Simulation summary

compound	space group	case	theory	result	lab value
SrCo2Al9	Cmc21, #36	-	DFT (r2SCAN)	volumetric mass density 3.70 g/cm³; ΔE vs. competing phases 197 meV/atom; cohesive energy (E_coh) 3.83 eV atom⁻¹; total density of states (TDOS) at EF 0.43 per eV per atom	SrCo2Al9 (P6/mmm): density = 3.49 g/cm³ (single crystal, measured density)
Ba12Hf6Zr5TiO36	P4/mmm, #123	-	DFT (r2SCAN)	volumetric mass density 7.23 g/cm³; ΔE vs. competing phases 3 meV/atom; cohesive energy (E_coh) 6.91 eV atom⁻¹	-
CoNi3H6	R3, #146	treated as non-magnetic	DFT (r2SCAN)	volumetric mass density 6.68 g/cm³; cohesive energy (E_coh) 3.15 eV atom⁻¹; total density of states (TDOS) at EF 0.426 per eV per atom	-
Al6O3N4	P63/mmc	-	DFT (r2SCAN)	volumetric mass density 3.44 g/cm³; ΔE vs. competing phases 90 meV/atom; cohesive energy (E_coh) 5.97 eV atom⁻¹	-
PbSn2S5	Pnma, #62	-	r²SCAN+rVV10	volumetric mass density 5.08 g/cm³; ΔE vs. competing phases 43 meV/atom; cohesive energy (E_coh) 3.70 eV atom⁻¹	-
Ag2Mo3Te6	C2/m, #12	-	r²SCAN+rVV10	volumetric mass density 8.02 g/cm³; cohesive energy (E_coh) 3.69 eV atom⁻¹; total density of states (TDOS) at EF 0.162 per eV per atom	-
Zr4Pd5Sb5	I-4, #82	-	DFT (r2SCAN)	volumetric mass density 7.89 g/cm³; ΔE vs. competing phases 11 meV/atom; cohesive energy (E_coh) 4.82 eV atom⁻¹; total density of states (TDOS) at EF 0.33 per eV per atom	-
Ba2CaAl2O6	R-3m, #166	-	DFT (r2SCAN)	volumetric mass density 4.47 g/cm³; ΔE vs. competing phases 25 meV/atom; cohesive energy (E_coh) 5.96 eV atom⁻¹	-
Ti3Pd2CdO	Fd-3m, #227	-	DFT (r2SCAN)	volumetric mass density 7.85 g/cm³; ΔE vs. competing phases 104 meV/atom; cohesive energy (E_coh) 4.79 eV atom⁻¹; total density of states (TDOS) at EF 0.56 per eV per atom	-
Hg9Al2Ge4F24	P-3	-	r²SCAN+D4	volumetric mass density 7.60 g/cm³; ΔE vs. competing phases 31 meV/atom; total density of states (TDOS) at EF 0.06 per eV per atom	-
LiIn3As2Se2	P-4m2, #115	-	r²SCAN+rVV10	volumetric mass density 5.08 g/cm³; ΔE vs. competing phases 6 meV/atom; cohesive energy (E_coh) 3.32 eV atom⁻¹	-
YZr2Co2NiSb3	Imm2, #44	-	DFT (r2SCAN)	volumetric mass density 7.73 g/cm³; ΔE vs. competing phases 29 meV/atom; cohesive energy (E_coh) 4.95 eV atom⁻¹	-
Mg8TiSn7N16	R-3m	-	DFT (r2SCAN)	volumetric mass density 6.10 g/cm³; ΔE vs. competing phases 83 meV/atom; cohesive energy (E_coh) 4.23 eV atom⁻¹	-
ordered In0.5Al0.5Sb	I-42d, #122	-	r²SCAN+rVV10	volumetric mass density 5.05 g/cm³; ΔE vs. competing phases -2 meV/atom; cohesive energy (E_coh) 3.22 eV atom⁻¹	-
Ti2Si2O7	C2/m, #12	-	r²SCAN+U	volumetric mass density 3.60 g/cm³; ΔE vs. competing phases 3 meV/atom	-
antiperovskite Ti3InN	-	treated as non-magnetic	DFT (r2SCAN)	volumetric mass density 6.19 g/cm³; cohesive energy (E_coh) 5.22 eV atom⁻¹; total density of states (TDOS) at EF 0.943 per eV per atom	Ti3InN (cubic, Pm-3m): density = 6.15 g/cm³ (X-ray density)
CsTlNi2Cr3O12	P213	-	r²SCAN+U	volumetric mass density 4.81 g/cm³; ΔE vs. competing phases -2 meV/atom	-
Ca3MgAg3	Cmcm, #63	-	DFT (PBEsol)	volumetric mass density 4.39 g/cm³; ΔE vs. competing phases 13 meV/atom; total density of states (TDOS) at EF 0.58 per eV per atom	-
WBO3	P6322, #182	-	r²SCAN+U	volumetric mass density 7.77 g/cm³; ΔE vs. competing phases 96 meV/atom	-
MgGeWO6	P42nm	-	r²SCAN+U	volumetric mass density 6.72 g/cm³; ΔE vs. competing phases 71 meV/atom	-
LiLuO2	P3m1, #156	-	DFT (r2SCAN)	volumetric mass density 7.16 g/cm³; ΔE vs. competing phases 58 meV/atom; cohesive energy (E_coh) 6.02 eV atom⁻¹	-
LiCo(PO4)F	P-1	-	r²SCAN+U	volumetric mass density 3.50 g/cm³; ΔE vs. competing phases 18 meV/atom	-
LiSiC	P-3m1	-	DFT (r2SCAN)	volumetric mass density 2.08 g/cm³; ΔE vs. competing phases 111 meV/atom; cohesive energy (E_coh) 4.77 eV atom⁻¹; total density of states (TDOS) at EF 0.02 per eV per atom	-
Cr4Ga	R-3m	-	DFT (r2SCAN)	volumetric mass density 6.99 g/cm³; ΔE vs. competing phases 6 meV/atom; cohesive energy (E_coh) 3.41 eV atom⁻¹	-